Computed values

[r²SCAN+rVV10] unsupported (112) nanosheet comprising 8 cationic layers of t-ZrO2 (P42/nmc), indices based on a 3.6 × 3.6 × 5.2 Å unit cell, -3% in-plane biaxial strain, no adsorbates (remark: not checked against measurements; it may have no barrier to the lower form; only metastable): surface energy per unit area (mean of both faces, relative to the equally strained crystal) = 1.9 J m-2, total energy referenced to the zero-strain bulk monoclinic phase (space group P21/c) = 629.3 meV per cation, E_rel with respect to the lowest minimum located for this film = 10 meV per cation, magnitude of the vacuum potential step across the slab = 0.00 eV
[one-shot HSE06 on r²SCAN+rVV10 orbitals and geometries] substrate-free Hf0.5Zr0.5O2 film with a thickness of 6 cation layers, cut parallel to the (100) plane of the polar Pca21 crystal, [001] polar axis, Hf and Zr on alternating atomic planes, HCl adsorbed on both surfaces at 2 per 26 Å² each (remark: not checked against measurements): surface energy per unit area (mean of both faces, relative to the crystal and free HCl at 0 K) = 0.0 J m-2, E_form from bulk monoclinic P21/c and free molecular HCl at 0 K = 76.5 meV per cation, parent bulk phase energy with the monoclinic (P21/c) bulk set to zero = 66.1 meV per cation, energy of adsorption on the initially bare film, per HCl (negative when energetically favoured) = -1.124 eV